Simulation summary

Cu2Ga2SeTe3 (C2, #5), Pb incorporated on the Ga sublattice, 1 in 8; r²SCAN; substitutional energy 1.19 eV
Cd4Hg3S5Se2 (Cm, #8), Sb incorporated on the Se sublattice (next to 3 Cd and 1 Hg), 1 in 6; HSE06; substitutional energy 2.45 eV
Ca2ZrSnN4 (P2/m, #10); HSE06; calculated largest gap near EF 2.145 eV; calculated HOMO-LUMO gap 2.145 eV
BaGa3Si (I4mm, #107), neutral Si antisite on the Ga site (4-fold site), 45-atom cell; WC; DOS within ~0.4 eV of EF 0.304 states/eV per atom